compound & symmetry & case & functional & remark & result \\
\hline
Ba$_2$La$_3$Zn$_4$ & I4/mmm & - & r²SCAN+rVV10 & - & ρ$_{calc}$ 5.72 g/cm^3; energy relative to the most stable decomposition products 33 meV atom⁻¹; cohesive energy (E$_{coh}$) 2.89 eV atom⁻¹; density of states at the Fermi energy 0.81 per eV per atom \\
MgThN$_2$ & R-3m & - & r²SCAN & - & volume 14.8 Å3/atom \\
Mo3Ni20B6 & Imm2 & - & r²SCAN & - & calculated E$_{gap}$ 0.00 eV \\
ZrRu6AlC2 & P4/mmm & - & r²SCAN & - & ρ$_{calc}$ 9.48 g/cm^3; energy relative to the most stable decomposition products 113 meV atom⁻¹; cohesive energy (E$_{coh}$) 6.46 eV atom⁻¹; density of states at the Fermi energy 0.38 per eV per atom \\
WAs$_6$O$_{12}$ & R-3 & - & r²SCAN & - & ρ$_{calc}$ 3.99 g/cm^3; energy relative to the most stable decomposition products 58 meV atom⁻¹; cohesive energy (E$_{coh}$) 4.55 eV atom⁻¹ \\
CsLi$_4$Mg$_2$V$_3$Si$_{12}$O$_{36}$ & C2 & - & HSE06 & - & calculated E$_{gap}$ 4.61 eV \\
MgNiSi & P4/nmm & - & r²SCAN & - & volume 14.8 Å3/atom \\
HgBe7Te8 & P1 & - & r²SCAN & - & compression modulus 56 GPa \\
Sc$_4$Ta$_2$N$_7$ & I4/mmm & - & r²SCAN+rVV10 & - & compression modulus 243 GPa \\
Pb2Os2O7 & Fd-3m & (110) surface & r²SCAN & - & surface energy 0.75 J/m2 \\
CaLa$_3$Al$_6$Th$_2$O$_{18}$ & P321 & - & r²SCAN+U & - & volume 10.8 Å3/atom \\
K$_2$LiCuTe$_2$ & P-4m2 & - & HSE06+D3 & - & magnetic moment 0.00 Bohr magnetons per atom \\
B82 Ni$_2$In & - & (11-23)-oriented surface, non-spin-polarized & PBEsol & - & surface energy 1.40 J/m2 \\
Rb$_6$K$_{12}$Tm$_5$AuV$_{12}$O$_{48}$ & C2/m & - & r²SCAN & - & ΔE$_f$ -2.70 eV atom⁻¹ \\
HgF2·H2O & P21/c & (100) surface & r²SCAN+rVV10 & - & ionization energy (IE) calculated with a semilocal XC functional 8.23 eV; semilocal EA 6.51 eV \\
LiMg11Zn4Te16 & I-42m & (110) surface & r²SCAN & - & surface energy 0.34 J/m2 \\
Ca$_2$Sc$_2$O$_5$ & Cmcm & (001)-oriented surface & r²SCAN+rVV10 & - & surface energy 1.42 J/m2 \\
Li$_3$Cu(C$_6$H$_4$O$_3$N)$_4$·4H$_2$O & P1 & - & r²SCAN+D4 & - & compression modulus 22 GPa \\
pyroxene-type BiGaO$_3$ & - & - & r²SCAN & - & compression modulus 94 GPa \\
Cu$_3$Sn$_2$Si$_3$P$_6$ & I-43m & - & r²SCAN+rVV10 & - & ρ$_{calc}$ 4.66 g/cm^3; energy relative to the most stable decomposition products 61 meV atom⁻¹; cohesive energy (E$_{coh}$) 4.08 eV atom⁻¹ \\
Rh$_2$BiSb & Pmn2$_1$ & - & r²SCAN+rVV10 & - & modulus of rigidity (G) 55 GPa; modulus of elasticity 146 GPa \\
OsSi$_2$P$_4$ & Cc & (001)-oriented surface & r²SCAN & may be polar & surface energy 1.39 J/m2 \\
kusachiite (Bi$_2$CuO$_4$) & - & (001)-oriented surface & r²SCAN+U+rVV10 & - & surface energy 0.65 J/m2 \\
K$_3$Ge$_{13}$Si$_4$ & Fd-3m & - & r²SCAN & - & ρ$_{calc}$ 4.21 g/cm^3; energy relative to the most stable decomposition products 35 meV atom⁻¹; cohesive energy (E$_{coh}$) 3.63 eV atom⁻¹; density of states at the Fermi energy 0.32 per eV per atom \\